Simulation summary

LDA run on beta-InSe (P63/mmc) (remark: doubtful: the gap is so narrow that the bands may be inverted) finished: mean electron effective mass = 0.06 m_e; vs expt.: InSe (phase not stated): electron mass = 0.143 m_e
r2SCAN run on Al2PAs (R3m), (11-20) surface, 3.9 Å film (remark: doubtful: it includes the strain energy of another functional's geometry) finished: surface energy = 0.75 J/m2
r2SCAN+D3(BJ)-ATM run on ordered AlSe0.75S0.25 (P3m1), Cd-on-Al substitution (site 4 of 4), 1 in 16 (remark: doubtful: it includes the strain energy of another functional's geometry) finished: substitution energy = 1.53 eV
PBEsol run on ordered InGa0.5Al0.5O3 (Cm), Zn-on-In substitution (4-fold site), 1 in 6 finished: computed widest gap near the Fermi level = 1.724 eV, computed gap between filled and empty levels = 0.020 eV
PBEsol run on rutile-type SiO2(100) surface, 4.2 Å film finished: electron affinity = 4.17 eV; vs expt.: SiO2 (phase not stated): electron affinity = 0.9 eV
PBEsol run on TiPdAlAs(100) surface (Pmn21), 5.4 Å film finished: computed band gap = 0.00 eV
r2SCAN run on barium monoferrite (BaFe2S4) (I4/m) finished: largest spin moment on one atom = 3.171 μB
PBEsol run on HfWO5 (Pmma), neutral Hf vacancy, 28-atom cell finished: net spin moment of the cell = 4 μB
PBEsol run on CuPt-ordered In0.5Al0.5P(11-20) surface (R3m), 4.0 Å film finished: surface energy = 0.65 J/m2
PBE+D3(BJ) run on HgAlInTe4 (C2) (remark: doubtful: it includes the strain energy of another functional's geometry) finished: energy of mixing from HgAl2Te4 and HgIn2Te4 in the I-4 structure = -4.804 meV/atom
LDA run on TeSe7 (Pm-3m) (remark: doubtful: it includes the strain energy of another functional's geometry) finished: energy of mixing from Te and Se in the Pm-3m structure = 11.71 meV/atom
PBE+D3(BJ) run on SnC, sheet finished: electron affinity = 3.60 eV